Calculated properties

At the r²SCAN molecular dynamics level, one impact of a neutral 25 eV Br atom on fluorinated monoclinic HfO2(-111), with 18.3 F per nm² (incident along the normal, on a line that passes 1.14 Å from F 1.0 Å above the top and 1.30 Å from Hf 0.5 Å below the top, slab at 0 K) (remark: one trajectory, not a mean) shows a kinetic energy of the atoms that stay (at the run's end, after 371 fs) of 8.24 eV, a gain in potential energy (at the run's end, after 371 fs) of 7.59 eV and an energy carried off by the damping that stands for the surrounding solid (at the run's end, after 371 fs) of 8.08 eV.